Simulation summary

Task: estimate the DFT (PBE) result for rhombohedral In3AlP2As2 (R3m) (in the Ga3AlP2As2 lattice).
Answer: effective mass of electrons 0.33 mₑ

Q: What does DFT (r2SCAN) give for gamma-HMnO2 (P21/c) (at 8 GPa)?
A: The effective mass of electrons is 1.48 mₑ.

Task: estimate the rVV10 result for α-HgI2 (P42/nmc).
Answer: effective mass of electrons 0.15 mₑ
When HgI2 (phase not stated) is measured, the electron mass is 0.36 m_e (in the basal plane, polaron mass, at 5 K or lower, cyclotron resonance).

Q: What does DFT (r2SCAN) give for orthorhombic ordered Ge1.5Si1.5N4 (Imm2)?
A: The effective mass of electrons is 0.36 mₑ.

Q: What does r2SCAN+rVV10 give for hexagonal ordered W0.5Mo0.5Te2 (P-6m2) (6 GPa)?
A: The effective mass of electrons is 0.38 mₑ.

Task: estimate the DFT (PBE) result for a sheet of InGaS2 (+0.5% uniaxial strain along a shortest lattice vector).
Answer: effective mass of electrons 0.24 mₑ

Task: estimate the GLLB-SC result for wurtzite GaP (P63mc).
Answer: effective mass of electrons 0.19 mₑ
Measurements on GaP (zincblende, F-43m) find an electron mass of 0.34 m_e.

Q: What does DFT (PBEsol) give for rhombohedral InGaScAlO6 (R3) (under uniaxial strain of -1% in the [0001] direction)?
A: The effective mass of electrons is 0.35 mₑ.

Task: estimate the DFT (PBEsol) result for monoclinic Mg3CdHg4O8 (Pm) (remark: doubtful: the gap is so narrow that the bands may be inverted).
Answer: effective mass of electrons 1.14 mₑ

Task: estimate the PBEsol+U result for HgTiO3 (Imma).
Answer: effective mass of electrons 0.41 mₑ

Q: What does PW91 give for a sheet of Mo4Se7S (-1% biaxial strain in its plane)?
A: The effective mass of electrons is 0.95 mₑ.

Q: What does DFT (PBEsol) give for orthorhombic Mg3HgSTe3 (Pmm2) (+1% uniaxial deformation along [100], cell otherwise fixed)?
A: The effective mass of electrons is 0.15 mₑ.